First-principles data

| Crystal | Symmetry | Case | Theory | Remark | Substitution energy [eV] |
|---|---|---|---|---|---|
| Ti3IrCo2 | P4/mmm | Pt substituting for Co, 1 in 8 | PET-OMat-S (machine-learned potential) | - | -0.67 |
| Ga3Pd4La2Si | C222, #21 | substitutional zinc impurity at the gallium site (4-fold site), on 1 of 9 sublattice sites | optB88-vdW | doubtful: it includes the strain energy of another functional's geometry | 0.02 |
| Mg2Ca6Sr | P4/mmm, #123 | substitutional lanthanum impurity at the calcium site (site 2 of 3), on 1 of 24 sublattice sites | DFT (PBEsol) | - | 0.40 |
| YbIr2 | Fd-3m | Ca substituting for Yb, 1 in 8 | MACE-MPA-0 (machine-learned potential) | - | 0.40 |
| Ga2Te5 | I4/m, #87 | substitutional scandium impurity at the gallium site, on 1 of 8 sublattice sites | r2SCAN meta-GGA | - | -1.72 |
| tetragonal WO3 | P4/nmm, #129 | substitutional iridium impurity at the tungsten site, on 1 of 8 sublattice sites | r2SCAN meta-GGA | - | 7.76 |
| WTi2C2Si | P63/mmc | As substituting for Si, 1 in 8 | MACE-MPA-0 (machine-learned potential) | - | -0.27 |
| AuCaSr2 | Cmcm, #63 | substitutional sodium impurity at the calcium site, on 1 of 6 sublattice sites | HSE06 hybrid DFT | doubtful: it includes the strain energy of another functional's geometry | 0.33 |
| Al4GaInAs6 | Pm, #6 | substitutional boron impurity at the aluminum site (site 2 of 4), on 1 of 16 sublattice sites | PET-MAD-S 1.6 (machine-learned potential) | - | 2.23 |
| VZn2O4 | Imma, #74 | substitutional aluminum impurity at the zinc site (6-fold site), on 1 of 8 sublattice sites | r2SCAN meta-GGA | - | -4.15 |
| K2MgH4Cr2O10 | P-1, #2 | substitutional arsenic impurity at the oxygen site (site 3 of 5), on 1 of 20 sublattice sites | r2SCAN meta-GGA | doubtful: it includes the strain energy of another functional's geometry | 5.25 |
| chalcopyrite InCuS2 | - | substitutional selenium impurity at the copper site, on 1 of 8 sublattice sites | DFT (PBEsol) | - | 2.21 |
| Cu4La2MgSi3 | P-4m2, #115 | substitutional calcium impurity at the magnesium site, on 1 of 4 sublattice sites | PET-OMat-S (machine-learned potential) | - | 0.66 |
| TiZrBa2O6 | P4mm, #99 | substitutional bismuth impurity at the zirconium site, on 1 of 4 sublattice sites | PET-OMat-S+D3(BJ) (machine-learned potential) | - | 8.07 |
| AlPt3Ca2Si4 | C222, #21 | substitutional palladium impurity at the platinum site (4-fold site), on 1 of 9 sublattice sites | HSE06 hybrid DFT | - | 0.35 |
| BiBaO3 | R3, #146 | substitutional selenium impurity at the bismuth site (site 2 of 2), on 1 of 8 sublattice sites | DFT-LDA | doubtful: it includes the strain energy of another functional's geometry | 1.76 |
| SnGe4Si | P1 | As substituting for Sn (next to 2 Ge and 2 Si), 1 in 4 | rev-vdW-DF2 | doubtful: it includes the strain energy of another functional's geometry | 0.24 |
| GaRhRuZr | F-43m, #216 | substitutional hafnium impurity at the zirconium site, on 1 of 8 sublattice sites | HSE06 hybrid DFT | - | -0.13 |
| CsRbTe | P4/nmm | Se substituting for Te, 1 in 8 | HSE06 hybrid DFT | - | -0.02 |
| InPd | Pm-3m, #221 | substitutional tantalum impurity at the indium site, on 1 of 16 sublattice sites | BEEF-vdW | - | 1.22 |
| VNb2Ti3N6 | Pmm2, #25 | substitutional tungsten impurity at the niobium site (site 1 of 2), on 1 of 8 sublattice sites | r2SCAN meta-GGA | - | 1.19 |
| Sn3CuAu4 | P-6m2, #187 | substitutional cadmium impurity at the copper site, on 1 of 4 sublattice sites | r2SCAN meta-GGA | - | -1.01 |
| Ba2TiO4 | P21/c | Lu substituting for Ba (8-fold site), 1 in 8 | r2SCAN meta-GGA | - | 0.49 |
| Mo3Nb | P4/mmm, #123 | substitutional titanium impurity at the niobium site, on 1 of 8 sublattice sites | DFT (PBEsol) | - | -0.21 |
| Sn4AlAg3Sr2 | C222, #21 | substitutional europium impurity at the strontium site, on 1 of 6 sublattice sites | SOGGA | doubtful: it includes the strain energy of another functional's geometry | -0.04 |
| V4Ru3Co | P4/mmm | Mo substituting for Ru (8-fold site), 1 in 12 | PET-OMat-S (machine-learned potential) | - | -0.22 |
| AlNb2C MAX phase | - | substitutional manganese impurity at the aluminum site, on 1 of 8 sublattice sites | r2SCAN meta-GGA | - | 1.15 |
| Al2Ga3InN6 | P31m, #157 | substitutional phosphorus impurity at the nitrogen site (next to 1 Al and 3 Ga), on 1 of 18 sublattice sites | PBEsol+D3 | doubtful: it includes the strain energy of another functional's geometry | 2.73 |
| Ge11Si5 | P1, #1 | substitutional carbon impurity at the germanium site (site 1 of 11), on 1 of 44 sublattice sites | PET-OMat-S (machine-learned potential) | - | 1.93 |
| In9Zr2 | P-3m1, #164 | substitutional tantalum impurity at the zirconium site, on 1 of 6 sublattice sites | r2SCAN meta-GGA | - | 2.15 |
| 6R-TaSe2 | - | substitutional aluminum impurity at the tantalum site (site 1 of 2), on 1 of 8 sublattice sites | rVV10 | - | 0.55 |
| Ba3V2O8 | R-3m | Ge substituting for V, 1 in 8 | vdW-DF-cx | doubtful: it includes the strain energy of another functional's geometry | 6.21 |